Calculated properties

formula, case, functional, remark, electron affinity [eV]
PtSSe, "sheet, -3% biaxial strain in its plane", BLYP, -, 4.10
gallium monoselenide (GaSe), two-dimensional crystal, PBEsol, -, 3.74
MgO2Sn, "two-dimensional crystal, uniaxial Δa/a0 = -1.5%, with a the shortest lattice vector", r2SCAN, doubtful, 0.87
BiSb3Se3Te3, two-dimensional crystal, LDA, doubtful, 5.00
InSbSeTe2, sheet, PBEsol, doubtful, 5.12
As4I3P3, "two-dimensional crystal, in-plane strain: +1%, biaxial", HSE06@PBE, doubtful, 5.06
indium(II) sulfide (InS), "two-dimensional crystal, same cell size and shape as InSe", r2SCAN, -, 3.73
CdSe2Sn, two-dimensional crystal, r2SCAN, doubtful, 3.96